GeSi6Sn (P-42m, tetragonal), neutral tin-on-germanium antisite (Sn_Ge), 32-atom host supercell | hybrid DFT (HSE06) | calculated widest band gap in the vicinity of the Fermi level 0.664 eV | calculated ε(lowest unoccupied) − ε(highest occupied) 0.664 eV
SmSI-type hafnium chloronitride, carbon on the nitrogen site (C_N), +1.6% biaxial strain in the (0001) plane (indexed on the ordered cell), 1 in 8 | r²SCAN+D3(BJ) | calculated widest band gap in the vicinity of the Fermi level 1.418 eV | calculated ε(lowest unoccupied) − ε(highest occupied) 0.762 eV [experiment: undoped HfNCl (β, R-3m): band gap 3.5 eV (indirect, approximate)]